The Co_Ga defect in cubic gallium arsenide (charge -1, spin 3/2, about Td symmetry, nucleus: As with 4 Ga at 2.45 to 2.46 Å, 6.18 Å from the atom with the most spin, mean of 12 alike) was studied in r2SCAN on HSE06 geometries (remark: the isotropic part lacks core polarization; in a test radical the isotropic part was over 25% off the all-electron value), where its ⁷⁵As isotropic hyperfine coupling constant a_iso equals 8.53 MHz and its ⁷⁵As anisotropic hyperfine constant b (A∥ = a + 2b) equals 1.27 MHz.